Calculated properties

the zirconium molybdenum nitride ZrMo3N4 (P-3m1) (+1.12% shear, axes [1-100] and [0001]) was studied in GGA-PBEsol, where its DOS within ~0.2 eV of E_F equals 0.381 states/eV per atom, its energy difference ΔE with respect to the unstrained lattice equals 1.081 meV per atom and its shearing stress (τ) equals 2.999 GPa. δ′-niobium mononitride was studied in GGA-PBEsol, where its DOS within ~0.2 eV of E_F equals 0.201 states/eV per atom, its mean Fermi velocity ⟨v_F⟩ equals 4.771 10⁵ m/s and its energy relative to wurtzite equals -439.1 meV per atom.